r²SCAN predicts that a sodium-on-calcium substitution in fluorite CaF$_{2}$ (net spin 2 μB at charge +1 and 1 μB at charge 0) (remark: one charge would lose its carrier to a band) has a configuration-coordinate difference ΔQ between the q = +1 and q = 0 equilibrium geometries of 4.08 amu^½ Å and a largest atom displacement on changing charge state, +1/0 of 0.48 Å.
HISS gives F on C's site next to a vacancy of C in 4H-SiC [P63mc] (on the hexagonal site of C and the quasi-cubic site of C, net spin 1 μB at charge +2 and 0 μB at charge +1, in a metastable form at charge +2) (remark: it has rearranged away from the named sites) a configuration-coordinate difference ΔQ between the q = +2 and q = +1 equilibrium geometries of 2.18 amu^½ Å and a largest atom displacement on changing charge state, +2/+1 of 0.25 Å.